DFT results

Q: What does DFT (LDA) give for ScGe2SbTe5 (space group P3m1) (+2% (0001) biaxial strain)?
A: The average volume per atom is 28.6 Å³ per atom.

Q: What does DFT-PBEsol give for TaRu2Co (space group P4/mmm)?
A: The bulk modulus B0 is 294 GPa.